{"formula": "La2ScIr4Sb3", "sg": "C222", "case": "Ir-site Cu (Cu_Ir) (site 1 of 3), 1 out of 12", "xc": "PBEsol", "average DOS within approximately ±0.4 eV of the Fermi level [states/eV per atom]": 0.597}